The (001) face of monoclinic TiV3O8 (titanium vanadium oxide) [#8] (O-terminated, with O, VO and V beneath and, on the other side, O-terminated, with O, VO and Ti beneath) was studied in DFT (r2SCAN), where its mean specific surface energy equals 0.62 J/m2 and its mean tensile surface stress averaged over in-plane directions equals 3.7 N/m. The (011) surface of Sc4AgAl3 [Pmmm] (ending in ScAl over ScAl and ScAl and, on the other side, ending in ScAg over ScAl) was studied in DFT (r2SCAN), where its mean specific surface energy equals 1.55 J/m2 and its mean tensile surface stress averaged over in-plane directions equals 1.9 N/m.